First-principles data

When the electron-induced heterolytic cleavage Si2Cl6 → Si(SiCl3)Cl2⁺ + Cl⁻ in the gas phase is calculated with ωB97M-V//ωB97X-D3(BJ) (remark: not checked against measurements), the 0 K thermochemical threshold energy is 8.51 eV.
We ran r²SCAN on an O atom (bonded to 3 In and 1 Zn; to 3 In and 2 Zn without the defect; 2.82 Å from the defect) at interstitial H (charge -1; as a hydroxyl; nearest metals Zn at 2.4 Å, Zn at 2.5 Å, Zn at 2.5 Å, Zn at 2.5 Å and Zn at 2.6 Å) in a-In-Zn-O (cation ratio In:Zn = 1:5) (remark: such values missed their lab check; a learned potential made the glass; it may ionize in a larger cell; metals trap two of the electrons, and in HSE06 such forms are almost never as stable as charge +1) and found that its electric quadrupole coupling constant C_Q of the O-17 nucleus is -1.76 MHz and its η (EFG) is 0.27.
When gaseous SnCp2 (name: bis(cyclopentadienyl)tin) is calculated with ωB97X-D3(BJ), the Hirshfeld charge of the tin atom is 0.39 e and the Hirshfeld partial charge on each cyclopentadienyl group is -0.20 e.
We ran r²SCAN on an O atom (bonded to 2 Ga and 1 Zn at 1.82 to 1.96 Å) in a-Ga-Zn-O (cation ratio Ga:Zn = 1:1) (pristine, quenched model 1) (remark: such values missed their lab check; a learned potential made the glass) and found that its electric quadrupole coupling constant C_Q of the O-17 nucleus is 5.59 MHz and its η (EFG) is 0.42.
When thermal ALD of TaSi2 on Si-terminated TaSi2(10-12) from Ta((CH3)3CN)(N(CH3)2)3, then SiH4, then H2 (doses: 10 Pa for 2 s then 100 Pa for 10 s then 100 Pa for 10 s, with 5 s purges) is calculated with a mean-field microkinetic model on optB88-vdW//rev-vdW-DF2 (worse than guessing on published processes) (remark: this model missed its lab check; growth from the precursor alone may be false; the model has no sink for the precursor's carbon, so any that stays limits growth; saturation is unsure, as dense layers rebuild the surface; no growth of TaSi2, with solid Si3N4 favoured; that may be false, as this functional puts deposition too far uphill), the net number of Si atoms deposited per unit area per cycle at 100 °C is 0.00 atoms/nm² and the net number of Ta atoms deposited per unit area per cycle at 100 °C is 0.00 atoms/nm².
When a free-standing (100) film of 6 cation layers cut from body-centred tetragonal (P42/mnm) AlN (pristine surface, indexed using lattice parameters 5.3, 5.3 and 3.1 Å) is calculated with r2SCAN+rVV10 (remark: not checked against measurements), the surface stress along the 3.10 Å cell edge (tensile positive) is -2.52 N/m, the surface stress f_⊥ (perpendicular to the 3.10 Å cell edge, positive for tension) is -2.88 N/m and the surface shear stress magnitude along the 3.10 Å cell vector is 0.00 N/m.
We ran ωB97M-V//ωB97X-D3(BJ) on gaseous AsI2 (name: arsenic diiodide) (remark: not checked against measurements; a ground state's spin is unsure; probably a little low, as the bonds to iodine come out too short) and found that its VDE of the anion is 2.14 eV.
We ran RPBE on rescaled r2SCAN geometries on an isolated 0.72 nm thick (0001) slab of TaN (space group P-6m2, #187) (thickness 5 atomic layers, two Ta-terminated surfaces, plus an ordered top-side O adlayer, areal density 6.7 at./nm²) (remark: not checked against measurements) and found that its E_ads per O atom (vs. ½ O2, negative = exothermic, ZPE excluded) is -5.04 eV.